Simulation summary

Rb2HCl (P4/mmm, tetragonal) / DFT-r2SCAN / mean atomic volume 33.4 Å^3/atom
layered LiMoO2 (R-3m), at 2 GPa / DFT-PBEsol / mean atomic volume 8.7 Å^3/atom
LiS8 (C2/m) / BEEF-vdW / mean atomic volume 22.6 Å^3/atom
Cs2MgI3Cl (Immm, orthorhombic) / PET-OMAD-S (machine-learned potential) / mean atomic volume 39.9 Å^3/atom
In2GaAs3 (I-4m2, tetragonal) / DFT (LDA) / mean atomic volume 25.8 Å^3/atom
In2Ga2AlSb5 (R3m) / r2SCAN+SOC / mean atomic volume 31.5 Å^3/atom
TiGeO4 (P21212, orthorhombic) / DFT-PBEsol / mean atomic volume 9.7 Å^3/atom
RbNiPF6 (P3, trigonal) / DFT-r2SCAN / mean atomic volume 16.6 Å^3/atom
Sc3Co2Pd (P4/mmm) / DFT-HSE06 / mean atomic volume 16.9 Å^3/atom
CaZn3Se4 (Pm, monoclinic) / DFT-PBEsol / mean atomic volume 25.0 Å^3/atom
NaBeBi (P63/mmc) / PET-OMat-S+D3(BJ) (machine-learned potential) / mean atomic volume 23.5 Å^3/atom
Mg4P6As12S (I-43m) / DFT (LDA) / mean atomic volume 25.2 Å^3/atom